Q: What does PBEsol give for cubic SrTiO₃ ((001)-plane biaxial strain: +3%, cell clamped out of plane)?
A: The energy relative to the unstrained cell is 26.26 meV/atom and the mean in-plane stress, positive in tension is 11.32 GPa.

Task: estimate the MACE-MPA-0 (machine-learned potential) result for hexagonal Ti₆GaBSb (space group P6̄) (uniaxially strained by -1% along [0001]).
Answer: energy relative to the unstrained cell 0.502 meV/atom and uniaxial stress, positive in tension -1.015 GPa

Q: What does rigid-ion Morse (force field) give for monoclinic MnNi₃O₄ (space group P2/m) ((001) biaxial strain, ε = -1%)?
A: The energy relative to the unstrained cell is 2.145 meV/atom and the mean in-plane stress, positive in tension is -3.683 GPa.

Q: What does EAM (force field) give for TaW (space group Cmmm) (-3% uniaxial strain along [010])?
A: The energy relative to the unstrained cell is 13.67 meV/atom and the uniaxial stress, positive in tension is -8.527 GPa.